- a-InZnO (In:Zn = 1:5), Zn atom (bonded to 4 O; 2.80 Å from the defect) at an O vacancy holding two H (charge 0; as two H on metals; the missing O was bonded to 2 In and 2 Zn; nearest metals Zn at 2.1 Å, Zn at 2.1 Å, In at 2.2 Å, In at 2.8 Å and Zn at 3.2 Å): r2SCAN (remark: such values missed their lab check; a learned potential made the glass) C_Q (e²qQ/h) of ⁶⁷Zn 22.2 MHz, ηQ 0.28
- a-GaZnO (Ga:Zn = 1:5), Zn atom (with a share of the trapped electrons; neighbours O at 2.01, 2.04 and 2.05 Å; nearest metal Ga at 2.46 Å; 1.75 Å from the defect) at an O vacancy holding one H (charge -1; as H on metal; the missing O was bonded to 1 Ga and 3 Zn; nearest metals Ga at 1.6 Å, Zn at 1.7 Å, Zn at 2.1 Å, Zn at 2.2 Å and Zn at 3.0 Å): LAK on r2SCAN geometries (remark: such values missed their lab check; a learned potential made the glass; it may ionize in a larger cell; metals trap two of the electrons, and in HSE06 such forms are almost never as stable as charge +1) C_Q (e²qQ/h) of ⁶⁷Zn -17.6 MHz, ηQ 0.80